Simulation summary

[HSE06 ΔSCF on r2SCAN geometries] α-quartz SiO2 (P3221), B on Si's site next to C on O's site, charge +1, atom: B with 2 O at 1.33 to 1.34 Å and 1 C at 1.59 Å, part of the defect (remark: such values missed their lab check, which had only other elements): core-level B 1s binding-energy shift (relative to B on Si's site at charge -1) = 1.93 eV
[r2SCAN ΔSCF] cubic BN, vacancy–H complex (Vac_{N}–H_{i}), charge 0, atom: B with 1 H at 1.11 Å and 3 N at 1.54 Å, 1.1 Å from the defect (remark: such values missed their lab check, which had only other elements): core-level B 1s binding-energy shift (relative to the perfect crystal) = -2.53 eV, initial-state part of the B 1s shift (relative to the perfect crystal) = -2.34 eV, final-state (screening) part of the B 1s shift (relative to the perfect crystal) = -0.19 eV
[HSE06 ΔSCF on r2SCAN geometries] diamond cubic Si (Fd-3m), B on Si's site next to Te on Si's site, charge +1, atom: B with 3 Si at 2.08 Å and 1 Te at 2.40 Å, part of the defect (remark: such values missed their lab check, which had only other elements; one k-point can split like atoms by about 0.3 eV): core-level B 1s binding-energy shift (relative to B on Si's site at charge -1) = 1.59 eV
[PBEsol ΔSCF on r2SCAN+rVV10 geometries] β-Si3N4(0001) termination carrying 6.0 NH2 + 6.0 NH per nm², B atom (in B2H5; bonded to 3 H and B, and to N of the surface; one of 2 alike) of the adsorbed product of the step N-H* + B2H6 → N-B2H5* + H2, surface coverage 0.67 nm⁻² (remark: not checked against measurements; the product may have lower forms): core-level B 1s binding-energy shift (relative to B bonded to 4 H and B in gaseous B2H6) = -3.18 eV
[PBEsol ΔSCF on r2SCAN geometries] wurtzite AlN, B–H complex (B_{Al}–H_{i}), charge -1, atom: B with 1 H at 1.22 Å and 3 N at 1.63 to 1.64 Å, part of the defect (remark: such values missed their lab check, which had only other elements): core-level B 1s binding-energy shift (relative to B on Al's site at charge 0) = -1.40 eV